Calculated properties

Formula, Space group, Functional, Result
CrO6Ta2, P42/mnm, HSE06, calculated bandgap energy 0.00 eV
B4NiRh4Y2, Fmmm, r²SCAN, electric field gradient Vzz at B 0.71 ×10²¹ V/m²; asymmetry parameter of the electric field gradient at B 0.60; modulus of the boron nuclear quadrupole coupling e²Qq/h 0.695 MHz; maximum boron nuclear quadrupole resonance (NQR) frequency 0.367 MHz
Ag6Al3Ca2, R-3c, r²SCAN, nearest-neighbour Ag–Al distance 2.61 Å; nearest-neighbour Ca–Ag distance 3.23 Å
C10H8N2O2S2Sn, P-1, r2SCAN + SOC, Eg (r2SCAN+SOC) 2.64 eV